Simulation summary

| crystal | case | method | remark | result |
|---|---|---|---|---|
| H-covered Si(001)-2×1 | reaction SiHSiH3(g) + H* → SiH2(SiH3)* (insertion in a surface bond) at a surface Ge atom next to Si, 2.36 nm² cell | r²SCAN+rVV10 | - | new Si-Ge bond length in the product 2.38 Å; new Si-H bond length in the product 1.49 Å |
| amorphous SiO2 with 4.1 OH per nm² | N atom (bonded to 2 C and Hf; one of 3 alike) of intact adsorbed Hf(NEtMe)4, coverage 0.69 per nm² | r²SCAN ΔSCF on r²SCAN+rVV10 geometries | its lab check passed, but had no case like this; one small patch, and a learned potential made the glass; the surface is metastable, as it has a lower form; at best metastable, as a reacted form is lower | N 1s XPS binding energy referred to the vacuum level of the surface before adsorption and calibrated to a single measured peak 403.01 eV |